Relaxed structures from a DFT study of interstitial H near the interface of SiO2 on Si0.5Ge0.5(001) strained to Si

They can include metastable forms and reference structures, such as a clean host or a free molecule. Learned potentials proposed many of the starting structures, and made any amorphous part.

A periodic cell (Ge44H7O69Si89, charge -1), relaxed in r2SCAN:
209
Lattice="10.8886 0 0 0 10.8886 0 0.5626 0.159 30.5215" pbc="T T T"
O 8.361 2.678 0.257
Si 1.695 7.139 0.564
Si 3.872 9.299 0.609
Si 1.277 1.31 0.698
Si 4.372 4.152 0.653
Si 9.073 9.118 0.743
Si 7.267 1.555 0.78
Si 7.445 7.359 0.772
Si 9.419 3.797 0.86
Si 2.817 0.061 1.924
Si 2.792 5.439 1.875
Ge 0.087 8.256 1.903
Si 8.293 5.515 2.006
Ge 5.557 8.219 1.957
Ge 5.713 2.814 2.065
Si 8.253 10.833 2.132
Ge 0.064 2.647 2.209
H 2.697 8.367 2.339
Si 1.692 9.382 3.242
Ge 4.205 6.747 3.35
Ge 4.207 1.394 3.356
Si 1.532 4.094 3.391
Ge 9.715 6.814 3.417
Si 7.041 4.147 3.491
Si 6.855 9.54 3.482
Ge 9.64 1.214 3.595
Si 2.874 2.761 4.795
Ge 0.175 5.414 4.848
Ge 5.575 5.404 4.848
Si 2.913 8.151 4.821
Si 8.307 8.201 4.799
Ge 0.242 10.692 4.827
Si 8.341 2.742 4.858
Ge 5.516 10.891 4.874
Ge 1.518 1.343 6.193
Ge 6.96 1.388 6.247
Si 4.195 4.07 6.245
Ge 6.985 6.816 6.226
Si 9.636 9.514 6.247
Si 9.672 4.069 6.254
Ge 1.563 6.813 6.252
Si 4.168 9.51 6.266
Si 8.309 5.405 7.625
Ge 11.019 8.179 7.646
Si 2.831 10.865 7.634
Si 8.297 10.859 7.635
Ge 0.173 2.734 7.651
Ge 5.582 2.762 7.665
Si 2.87 5.407 7.655
Ge 5.602 8.21 7.651
Ge 4.181 1.352 9.027
Ge 9.652 6.764 9.041
Si 1.509 9.527 9.048
Ge 9.636 1.351 9.056
Si 1.55 4.064 9.06
Si 6.986 4.091 9.06
Ge 4.209 6.806 9.061
Si 6.969 9.547 9.064
Si 8.308 8.166 10.408
Si 2.891 2.739 10.459
Si 8.309 2.752 10.471
Ge 5.606 5.415 10.476
Ge 11.039 5.376 10.456
Si 2.856 8.207 10.453
Ge 11.023 10.844 10.476
Ge 5.555 10.882 10.453
Ge 1.544 6.775 11.849
Si 9.602 9.481 11.825
Ge 1.562 1.352 11.861
Ge 6.917 1.399 11.875
Si 4.225 4.071 11.875
Si 9.666 4.064 11.887
Ge 7.008 6.812 11.875
Si 4.171 9.567 11.863
Ge 10.965 8.114 13.215
Ge 5.587 8.242 13.208
Si 8.222 10.803 13.18
Ge 11.071 2.725 13.27
Si 2.913 5.412 13.262
Si 8.344 5.412 13.292
Si 2.866 10.884 13.329
Ge 5.566 2.791 13.377
Ge 9.606 1.245 14.509
Ge 4.27 6.848 14.633
Si 1.46 9.44 14.563
Si 1.593 4.074 14.66
Si 7.023 4.144 14.749
Si 6.915 9.538 14.678
Ge 4.174 1.394 14.828
Ge 9.645 6.777 14.765
Si 10.936 10.717 15.867
Si 8.376 2.655 15.974
Si 2.803 8.165 15.976
Ge 11.13 5.383 16.1
Ge 5.819 5.707 16.128
Si 8.268 8.233 16.087
Si 3.026 2.993 16.223
Ge 5.619 10.886 16.186
O 1.085 0.88 16.581
Si 10.082 3.603 17.254
Si 7.319 1.161 17.429
Si 4.237 4.598 17.363
Si 1.833 6.575 17.401
Si 3.978 9.599 17.367
Si 9.441 9.748 17.375
Si 0.809 1.998 17.721
O 2.303 2.649 17.717
Ge 6.947 7.181 17.782
O 3.072 5.629 17.922
O 8.415 10.924 17.928
H 3.066 10.549 18.066
O 5.018 3.966 18.649
H 9.659 3.989 18.613
O 6.817 2.003 18.739
O 1.119 7.201 18.728
O 10.003 8.957 18.706
Si 5.341 8.55 18.894
O 11.233 1.198 19.051
Si 6.33 3.4 19.394
O 7.553 4.475 19.433
O 9.604 6.408 19.479
Si 10.645 7.663 19.453
Si 8.019 6.029 19.661
O 5.94 9.844 19.739
O 4.758 7.525 20.048
Si 10.938 1.231 20.634
O 5.864 3.104 20.898
O 11.054 8.13 20.948
O 9.345 1.172 20.988
O 0.682 2.601 21.181
Si 5.648 10.405 21.235
O 4.656 0.788 21.3
O 7.754 6.331 21.251
O 0.715 10.772 21.26
O 3.27 2.975 21.517
Si 4.569 7.666 21.655
Si 4.727 2.344 21.75
O 7.049 10.893 21.848
O 1.596 4.968 21.917
Si 10.944 9.433 21.9
O 3.045 7.269 22.013
Si 8.606 0.254 22.115
Si 1.794 3.348 22.075
O 4.943 9.196 22.064
O 9.363 9.711 22.146
O 5.526 6.665 22.478
Si 7.025 6.109 22.689
Si 2.339 6.071 22.841
O 7.002 4.548 23.142
O 5.217 2.528 23.284
O 0.795 9.157 23.299
O 8.752 0.98 23.542
O 1.54 2.819 23.577
O 3.483 5.237 23.625
O 7.704 6.965 23.883
O 1.354 6.689 23.955
Si 6.218 3.501 24.114
H 1.984 3.232 24.325
Si 0.668 8.056 24.475
O 10.02 7.728 24.749
Si 8.107 1.206 25.001
O 7.222 2.562 24.957
O 5.357 4.369 25.174
Si 3.932 5.118 25.166
Si 8.585 7.213 25.22
O 7.204 10.795 25.401
O 2.762 4.201 25.824
O 4.054 6.582 25.822
O 1.342 8.614 25.81
O 9.341 1.43 26.015
O 8.721 5.81 26.028
O 7.972 8.371 26.18
O 5.455 8.835 26.219
Si 6.899 9.564 26.427
H 2.804 10.602 26.361
O 0.782 2.666 26.646
Si 4.558 7.667 26.922
Si 2.138 9.438 26.956
Si 10.176 2.229 27.142
Si 2.051 3.547 27.125
O 9.38 3.607 27.473
Si 8.984 5.185 27.505
O 3.259 8.405 27.543
O 3.144 2.605 27.843
O 5.299 4.151 27.931
O 6.957 10.207 27.912
O 5.428 6.831 28.01
O 1.621 4.748 28.096
O 1.095 9.954 28.08
O 10.203 6.03 28.186
O 5.394 1.449 28.276
O 7.615 5.342 28.342
O 10.36 1.189 28.37
Si 4.585 2.819 28.547
Si 6.03 5.446 28.61
Si 6.182 0.226 29.016
Si 0.592 5.529 29.07
Si 11.018 10.773 29.095
O 9.89 9.767 29.686
O 1.429 6.711 29.764
O 5.153 10.161 29.807
H 7.708 7.265 29.865
O 7.261 0.929 29.983
O 4.423 3.134 30.127
O 10.895 4.475 30.132
H 2.328 2.394 30.194
O 5.749 5.384 30.207
O 0.944 0.361 30.397
O 3.389 8.345 30.469

A periodic cell (Ge44H7O69Si89, charge -1), relaxed in r2SCAN:
209
Lattice="10.8886 0 0 0 10.8886 0 0.5626 0.159 30.5215" pbc="T T T"
O 2.863 8.155 0.138
O 8.372 2.663 0.257
Si 4.394 4.107 0.621
Si 1.693 7.078 0.594
Si 3.939 9.315 0.64
Si 1.333 1.29 0.685
Si 7.516 7.343 0.733
Si 9.142 9.097 0.729
Si 7.276 1.537 0.774
Si 9.44 3.778 0.855
Si 2.785 5.346 1.836
Ge 5.631 8.185 1.928
Si 2.807 0.021 1.982
Si 8.319 5.503 1.998
Ge 0.124 8.231 1.954
Ge 5.719 2.795 2.065
Si 8.272 10.803 2.114
Ge 0.094 2.626 2.186
Ge 4.216 6.681 3.256
Ge 4.216 1.385 3.374
Si 1.518 4.083 3.403
Ge 9.727 6.785 3.439
Si 1.422 9.615 3.379
Si 7.025 4.167 3.473
H 4.031 9.33 3.546
Si 6.87 9.53 3.479
Ge 9.592 1.27 3.562
Si 3.117 8.437 4.473
Si 2.887 2.771 4.789
Ge 5.544 5.41 4.832
Si 8.312 8.192 4.79
Ge 5.559 0.025 4.886
Si 8.34 2.798 4.857
Ge 0.237 5.455 4.882
Ge 0.108 10.813 4.93
Ge 1.723 6.958 6.103
Ge 1.543 1.377 6.216
Ge 6.988 1.42 6.245
Si 9.697 4.106 6.242
Ge 6.962 6.827 6.211
Si 4.18 4.085 6.253
Si 9.611 9.472 6.288
Si 4.18 9.554 6.262
Si 8.306 5.42 7.609
Si 2.84 5.458 7.607
Ge 0.192 8.145 7.601
Ge 5.579 8.218 7.644
Si 2.835 10.867 7.646
Si 8.295 10.873 7.644
Ge 0.168 2.757 7.656
Ge 5.588 2.779 7.657
Ge 4.18 1.375 9.022
Si 1.56 4.099 9.039
Ge 4.198 6.803 9.049
Ge 9.661 6.788 9.011
Si 1.498 9.528 9.041
Ge 9.644 1.36 9.059
Si 6.99 4.107 9.052
Si 6.955 9.556 9.054
Si 2.89 2.767 10.446
Ge 11.033 5.391 10.436
Si 2.858 8.217 10.44
Si 8.313 8.181 10.389
Ge 5.551 10.898 10.445
Si 8.311 2.764 10.464
Ge 5.607 5.429 10.466
Ge 11.029 10.852 10.474
Ge 1.569 1.368 11.849
Ge 1.543 6.786 11.832
Si 9.601 9.493 11.816
Ge 6.918 1.411 11.867
Si 4.229 4.085 11.867
Si 9.669 4.078 11.874
Ge 7.014 6.826 11.86
Si 4.17 9.578 11.852
Si 2.913 5.425 13.25
Ge 10.967 8.125 13.202
Ge 5.591 8.255 13.193
Si 8.223 10.815 13.171
Ge 11.075 2.738 13.258
Si 8.347 5.425 13.279
Si 2.869 10.897 13.319
Ge 5.567 2.802 13.369
Ge 9.61 1.258 14.498
Si 1.597 4.085 14.649
Ge 4.272 6.862 14.619
Si 1.463 9.45 14.551
Si 7.027 4.155 14.736
Si 6.917 9.548 14.668
Ge 4.178 1.403 14.82
Ge 9.65 6.788 14.752
Si 10.94 10.728 15.855
Si 8.379 2.666 15.963
Si 2.807 8.177 15.966
Ge 11.134 5.394 16.089
Ge 5.822 5.717 16.113
Si 8.274 8.244 16.074
Si 3.029 3.003 16.213
Ge 5.621 10.894 16.178
O 1.09 0.888 16.571
Si 10.086 3.614 17.242
Si 7.323 1.169 17.418
Si 4.241 4.608 17.351
Si 1.839 6.585 17.389
Si 3.983 9.606 17.361
Si 9.446 9.758 17.364
Si 0.812 2.008 17.708
O 2.305 2.659 17.709
Ge 6.954 7.188 17.767
O 3.078 5.64 17.912
O 8.42 10.934 17.918
H 3.073 10.553 18.066
O 5.024 3.975 18.636
H 9.667 3.996 18.603
O 6.821 2.01 18.73
O 1.126 7.211 18.716
O 10.008 8.966 18.695
Si 5.351 8.554 18.883
O 11.229 1.206 19.038
Si 6.336 3.409 19.381
O 7.559 4.482 19.419
Si 10.651 7.672 19.439
O 9.61 6.416 19.466
Si 8.025 6.037 19.645
O 5.952 9.848 19.729
O 4.778 7.527 20.043
Si 10.943 1.239 20.622
O 5.871 3.116 20.887
O 11.062 8.136 20.935
O 9.354 1.184 20.991
O 0.693 2.608 21.164
O 7.76 6.335 21.237
Si 5.658 10.412 21.222
O 0.721 10.779 21.245
O 4.666 0.795 21.284
O 3.28 2.978 21.511
Si 4.586 7.674 21.648
Si 4.737 2.35 21.737
O 7.057 10.902 21.84
O 1.61 4.976 21.89
Si 10.952 9.44 21.884
O 3.059 7.277 22.004
Si 8.613 0.258 22.11
Si 1.802 3.357 22.059
O 4.954 9.205 22.055
O 9.37 9.716 22.133
O 5.541 6.676 22.48
Si 7.04 6.114 22.677
Si 2.347 6.077 22.821
O 7.015 4.552 23.133
O 5.231 2.529 23.272
O 0.805 9.165 23.284
O 8.755 0.968 23.546
O 1.539 2.84 23.564
O 3.487 5.242 23.612
O 1.35 6.689 23.926
O 7.735 6.965 23.867
Si 6.229 3.504 24.102
H 1.987 3.25 24.311
Si 0.685 8.063 24.457
O 10.039 7.752 24.763
Si 8.114 1.208 25.003
O 7.229 2.564 24.95
O 5.363 4.374 25.157
Si 3.939 5.125 25.151
Si 8.604 7.216 25.211
O 7.213 10.802 25.425
O 2.769 4.216 25.817
O 4.062 6.588 25.81
O 1.395 8.61 25.779
O 9.352 1.438 26.013
O 8.748 5.81 26.013
O 7.974 8.362 26.174
O 5.459 8.834 26.212
Si 6.905 9.555 26.43
H 2.854 10.593 26.351
O 0.791 2.684 26.646
Si 4.567 7.663 26.916
Si 2.169 9.436 26.936
Si 10.189 2.235 27.139
Si 2.065 3.559 27.12
O 9.389 3.61 27.474
Si 9 5.188 27.492
O 3.274 8.4 27.557
O 3.159 2.606 27.823
O 5.319 4.143 27.901
O 6.952 10.165 27.932
O 5.434 6.824 28.004
O 1.108 9.959 28.038
O 1.651 4.761 28.103
O 5.415 1.429 28.209
O 10.22 6.031 28.174
O 7.627 5.348 28.322
O 10.38 1.193 28.364
Si 4.613 2.801 28.503
Si 6.042 5.436 28.591
Si 6.179 0.225 29.001
Si 0.602 5.531 29.066
Si 11.052 10.775 29.073
O 9.936 9.766 29.677
O 1.42 6.729 29.774
H 7.8 7.25 29.821
O 5.112 10.204 29.81
O 7.251 0.934 29.969
O 4.487 3.077 30.091
O 10.903 4.475 30.122
H 2.369 2.412 30.207
O 5.758 5.361 30.187
O 1.01 0.353 30.356

A periodic cell (Ge44H7O69Si89, charge +1), relaxed in r2SCAN:
209
Lattice="10.8886 0 0 0 10.8886 0 0.5626 0.159 30.5215" pbc="T T T"
O 2.975 8.144 0.046
O 8.396 2.682 0.236
Si 1.767 7.118 0.48
Si 4.371 4.164 0.603
Si 3.99 9.331 0.593
Si 1.314 1.213 0.672
Si 7.29 1.562 0.729
Si 9.084 9.124 0.722
Si 9.469 3.781 0.835
Si 7.496 7.333 0.764
Ge 0.273 8.461 1.766
Si 2.784 5.426 1.853
Ge 5.63 8.232 1.945
Ge 5.696 2.796 2.008
Si 8.255 5.448 1.972
Si 2.834 10.88 1.971
Si 8.267 10.847 2.108
Ge 0.126 2.623 2.155
H 10.741 7.13 2.646
Ge 4.218 1.392 3.35
Ge 4.203 6.768 3.295
Si 1.529 4.089 3.378
Ge 9.629 1.27 3.547
Si 6.979 4.126 3.479
Si 1.524 9.594 3.451
Si 6.872 9.574 3.473
Ge 9.495 6.583 3.632
Si 2.878 8.164 4.74
Si 2.888 2.774 4.779
Ge 5.541 5.434 4.831
Si 8.277 8.251 4.837
Si 8.313 2.749 4.853
Ge 0.185 5.321 4.928
Ge 0.145 10.826 4.936
Ge 5.52 10.901 4.873
Ge 1.556 1.394 6.23
Si 4.188 4.084 6.243
Ge 1.563 6.825 6.227
Ge 6.961 6.815 6.234
Si 4.148 9.507 6.222
Ge 6.956 1.389 6.254
Si 9.641 4.016 6.306
Si 9.632 9.499 6.298
Si 8.296 5.404 7.636
Ge 5.568 8.213 7.645
Si 2.84 10.855 7.632
Ge 0.16 2.717 7.701
Ge 5.581 2.774 7.664
Si 2.865 5.42 7.65
Ge 0.149 8.167 7.666
Si 8.286 10.869 7.657
Ge 4.18 1.356 9.024
Ge 9.646 6.761 9.047
Ge 9.63 1.333 9.095
Si 1.544 4.082 9.068
Si 6.977 4.094 9.073
Ge 4.2 6.803 9.071
Si 1.514 9.533 9.06
Si 6.947 9.547 9.062
Si 8.296 8.168 10.406
Si 2.887 2.745 10.456
Si 8.303 2.756 10.485
Ge 5.6 5.417 10.487
Ge 11.033 5.381 10.47
Si 2.856 8.21 10.462
Ge 11.025 10.834 10.5
Ge 5.552 10.893 10.457
Si 9.594 9.474 11.834
Ge 1.562 1.36 11.867
Ge 6.912 1.404 11.886
Si 4.22 4.069 11.88
Si 9.662 4.065 11.897
Ge 1.54 6.782 11.857
Ge 7.005 6.816 11.882
Si 4.171 9.571 11.867
Ge 10.959 8.113 13.225
Ge 5.587 8.247 13.213
Si 8.217 10.805 13.182
Ge 11.069 2.728 13.278
Si 2.91 5.415 13.265
Si 8.342 5.417 13.298
Si 2.867 10.889 13.332
Ge 5.562 2.795 13.386
Ge 9.601 1.246 14.511
Ge 4.271 6.849 14.635
Si 1.461 9.442 14.563
Si 1.593 4.079 14.664
Si 6.917 9.541 14.684
Ge 4.175 1.394 14.835
Si 7.022 4.149 14.756
Ge 9.644 6.776 14.775
Si 10.939 10.722 15.867
Si 8.378 2.659 15.976
Si 2.807 8.169 15.976
Ge 11.131 5.384 16.107
Ge 5.821 5.714 16.131
Si 8.273 8.24 16.088
Si 3.027 2.996 16.226
Ge 5.619 10.887 16.19
O 1.088 0.899 16.554
Si 10.085 3.603 17.259
Si 7.32 1.165 17.432
Si 4.239 4.6 17.368
Si 1.836 6.581 17.404
Si 3.979 9.602 17.371
Si 9.448 9.755 17.381
Si 0.813 1.995 17.718
O 2.306 2.651 17.714
Ge 6.954 7.187 17.781
O 3.074 5.634 17.915
O 8.418 10.928 17.919
H 3.059 10.557 18.051
O 5.023 3.968 18.645
H 9.658 3.992 18.614
O 6.818 2.007 18.736
O 1.125 7.213 18.724
O 10.007 8.961 18.704
Si 5.352 8.561 18.899
O 11.233 1.175 19.032
Si 6.337 3.406 19.395
O 7.56 4.48 19.414
O 9.612 6.412 19.468
Si 10.651 7.669 19.456
Si 8.03 6.029 19.655
O 5.957 9.855 19.733
O 4.778 7.53 20.047
Si 10.95 1.231 20.621
O 5.877 3.119 20.9
O 11.058 8.136 20.95
O 9.359 1.182 20.985
O 0.702 2.611 21.134
O 7.758 6.331 21.24
Si 5.663 10.419 21.231
O 4.669 0.799 21.286
O 0.727 10.778 21.258
O 3.284 2.986 21.514
Si 4.737 2.351 21.745
Si 4.585 7.679 21.655
O 7.062 10.911 21.849
O 1.608 4.98 21.887
Si 10.953 9.442 21.899
Si 1.799 3.359 22.044
O 3.057 7.285 22.005
Si 8.62 0.267 22.113
O 4.96 9.208 22.059
O 9.373 9.723 22.151
O 5.539 6.68 22.484
Si 7.034 6.113 22.679
Si 2.349 6.079 22.816
O 7.01 4.555 23.144
O 5.23 2.527 23.282
O 0.8 9.162 23.302
O 8.772 0.994 23.544
O 1.519 2.835 23.546
O 3.495 5.246 23.604
O 1.366 6.686 23.94
O 7.732 6.966 23.869
Si 6.226 3.504 24.107
H 1.981 3.238 24.287
Si 0.686 8.051 24.464
O 10.045 7.724 24.784
Si 8.114 1.216 24.992
O 7.232 2.572 24.965
Si 3.939 5.124 25.14
O 5.359 4.368 25.171
Si 8.599 7.21 25.208
O 7.212 10.801 25.389
O 2.76 4.216 25.802
O 4.056 6.578 25.827
O 1.378 8.603 25.802
O 9.328 1.423 26.047
O 8.72 5.803 26.026
O 7.971 8.361 26.173
O 5.453 8.844 26.185
Si 6.903 9.559 26.388
H 2.811 10.618 26.372
O 0.784 2.666 26.643
Si 4.57 7.676 26.898
Si 2.159 9.434 26.94
Si 10.184 2.227 27.143
Si 2.059 3.55 27.09
O 9.402 3.609 27.508
Si 8.993 5.185 27.494
O 3.286 8.418 27.557
O 3.158 2.609 27.81
O 5.307 4.187 27.915
O 6.944 10.191 27.892
O 5.455 6.866 28.004
O 1.643 4.74 28.093
O 1.113 9.927 28.088
O 5.436 1.496 28.248
O 10.213 6.04 28.179
O 10.399 1.193 28.391
O 7.637 5.352 28.361
Si 4.594 2.849 28.501
Si 6.047 5.475 28.585
Si 6.215 0.264 28.961
Si 0.614 5.546 29.028
Si 11.024 10.747 29.073
O 1.463 6.751 29.712
O 9.884 9.739 29.668
O 5.16 10.264 29.816
O 7.319 0.932 29.932
H 7.792 7.256 29.851
H 2.41 2.222 30.131
O 4.402 3.159 30.089
O 10.943 4.544 30.159
O 5.754 5.411 30.194
O 0.927 0.261 30.437

A periodic cell (Ge44H7O69Si89, charge +1), relaxed in r2SCAN:
209
Lattice="10.8886 0 0 0 10.8886 0 0.5626 0.159 30.5215" pbc="T T T"
O 2.87 8.095 0.09
O 8.362 2.654 0.25
Si 4.157 9.012 0.411
Si 4.398 4.128 0.618
Si 1.676 7.034 0.59
Si 1.275 1.298 0.698
Si 7.571 7.31 0.743
Si 9.164 9.104 0.74
Si 7.276 1.525 0.767
Si 9.437 3.764 0.835
H 3.577 10.155 1.391
Si 2.788 5.357 1.869
Si 8.341 5.478 2.008
Ge 5.694 8.113 1.977
Ge 0.156 8.234 1.961
Ge 5.731 2.813 2.051
Si 8.282 10.811 2.115
Si 2.64 0.223 2.244
Ge 0.067 2.634 2.215
Ge 4.172 6.732 3.321
Si 1.512 4.086 3.42
Ge 9.717 6.804 3.439
Ge 4.249 1.481 3.453
Si 7.022 4.168 3.488
Si 1.445 9.537 3.493
Si 6.867 9.573 3.483
Ge 9.591 1.254 3.588
Si 2.881 8.179 4.769
Si 8.29 8.199 4.8
Si 2.864 2.812 4.857
Si 8.308 2.769 4.88
Ge 0.161 5.409 4.876
Ge 5.552 5.434 4.853
Ge 5.526 10.898 4.902
Ge 0.112 10.821 4.98
Ge 1.565 6.821 6.239
Ge 6.97 6.831 6.239
Si 4.152 9.512 6.248
Ge 1.54 1.388 6.261
Ge 6.959 1.399 6.278
Si 4.193 4.11 6.287
Si 9.658 4.069 6.279
Si 9.587 9.479 6.305
Si 8.295 5.411 7.638
Ge 0.151 2.75 7.697
Ge 5.577 2.775 7.688
Si 2.865 5.443 7.682
Ge 5.577 8.216 7.659
Ge 11.028 8.17 7.666
Si 2.834 10.856 7.655
Si 8.281 10.871 7.677
Ge 4.174 1.359 9.043
Ge 9.629 1.353 9.095
Si 1.544 4.088 9.081
Si 6.981 4.101 9.083
Ge 4.204 6.821 9.094
Ge 9.644 6.764 9.055
Si 1.502 9.533 9.071
Si 6.942 9.553 9.082
Si 8.297 8.172 10.417
Si 2.883 2.749 10.471
Si 8.3 2.761 10.496
Ge 5.602 5.423 10.498
Ge 11.028 5.386 10.48
Si 2.849 8.219 10.478
Ge 11.021 10.848 10.504
Ge 5.546 10.896 10.476
Si 9.593 9.482 11.84
Ge 1.559 1.363 11.88
Ge 6.91 1.409 11.897
Si 4.22 4.074 11.89
Si 9.66 4.068 11.909
Ge 1.538 6.785 11.867
Ge 7.007 6.819 11.893
Si 4.165 9.577 11.884
Ge 10.957 8.118 13.23
Ge 5.585 8.249 13.222
Si 8.215 10.808 13.192
Ge 11.066 2.73 13.29
Si 2.908 5.418 13.274
Si 8.341 5.419 13.31
Si 2.863 10.894 13.347
Ge 5.561 2.799 13.396
Ge 9.599 1.247 14.522
Ge 4.27 6.85 14.643
Si 1.458 9.443 14.573
Si 1.592 4.08 14.673
Si 6.915 9.543 14.692
Ge 4.174 1.397 14.845
Si 7.021 4.15 14.765
Ge 9.644 6.779 14.783
Si 10.937 10.723 15.877
Si 8.376 2.66 15.987
Si 2.805 8.17 15.982
Ge 11.129 5.385 16.116
Ge 5.82 5.714 16.138
Si 8.274 8.243 16.096
Si 3.029 3 16.233
Ge 5.617 10.887 16.199
O 1.092 0.901 16.556
Si 10.086 3.602 17.268
Si 7.317 1.164 17.441
Si 4.239 4.603 17.376
Si 1.836 6.582 17.41
Si 3.978 9.601 17.379
Si 9.448 9.757 17.392
Si 0.817 1.995 17.722
O 2.308 2.652 17.722
Ge 6.956 7.184 17.784
O 3.074 5.636 17.924
O 8.415 10.929 17.931
H 3.06 10.552 18.066
H 9.662 3.987 18.626
O 6.811 2.003 18.745
O 5.02 3.97 18.654
O 1.126 7.216 18.728
O 10.004 8.961 18.716
Si 5.35 8.551 18.901
O 0.356 1.169 19.035
Si 6.332 3.402 19.402
O 7.557 4.474 19.423
O 9.613 6.406 19.466
Si 10.65 7.665 19.46
Si 8.031 6.024 19.654
O 5.955 9.843 19.739
O 4.777 7.517 20.047
Si 10.952 1.214 20.621
O 5.87 3.11 20.907
O 9.358 1.153 20.967
O 11.056 8.121 20.957
O 0.692 2.592 21.153
O 7.765 6.329 21.241
Si 5.665 10.399 21.239
O 4.676 0.783 21.304
O 0.732 10.763 21.258
O 3.279 2.959 21.526
Si 4.586 7.659 21.654
Si 4.738 2.337 21.755
O 1.611 4.958 21.893
Si 10.961 9.428 21.905
O 7.067 10.882 21.856
O 3.06 7.261 22.007
Si 8.624 0.251 22.107
Si 1.796 3.337 22.056
O 4.961 9.187 22.065
O 9.384 9.711 22.17
O 5.54 6.656 22.48
Si 7.039 6.099 22.675
Si 2.354 6.055 22.819
O 7.026 4.54 23.138
O 5.233 2.521 23.291
O 0.82 9.145 23.302
O 8.776 1.003 23.525
O 1.518 2.821 23.562
O 3.498 5.221 23.611
O 1.374 6.663 23.944
O 7.728 6.954 23.869
Si 6.239 3.497 24.107
H 1.996 3.218 24.297
Si 0.696 8.032 24.459
O 10.052 7.707 24.764
Si 8.129 1.212 24.978
O 7.239 2.563 24.968
Si 3.956 5.116 25.143
O 5.383 4.372 25.172
Si 8.61 7.194 25.198
O 7.233 10.789 25.372
O 2.796 4.204 25.83
O 4.077 6.579 25.813
O 1.382 8.576 25.803
O 9.353 1.417 26.019
O 8.73 5.792 26.022
O 7.992 8.348 26.167
O 5.476 8.841 26.211
H 2.832 10.591 26.334
Si 6.934 9.551 26.377
O 0.791 2.683 26.651
Si 4.579 7.667 26.897
Si 2.17 9.423 26.924
Si 10.188 2.225 27.129
Si 2.068 3.556 27.112
O 9.383 3.593 27.492
Si 8.985 5.169 27.49
O 3.295 8.41 27.556
O 3.141 2.602 27.858
O 5.308 4.149 27.919
O 7.011 10.198 27.877
O 5.439 6.844 28.017
O 1.654 4.761 28.101
O 1.13 9.94 28.061
O 5.407 1.436 28.242
O 10.197 6.013 28.197
O 7.624 5.337 28.349
O 10.393 1.189 28.372
Si 4.599 2.812 28.513
Si 6.038 5.447 28.586
Si 6.221 0.222 28.939
Si 0.591 5.507 29.051
Si 11.062 10.767 29.06
O 9.946 9.765 29.695
O 5.161 10.114 29.708
O 1.389 6.706 29.794
H 7.766 7.264 29.846
O 7.236 0.886 29.996
O 4.473 3.099 30.108
O 10.927 4.439 30.125
O 5.742 5.394 30.194
H 2.451 2.377 30.268
O 1.016 0.34 30.367
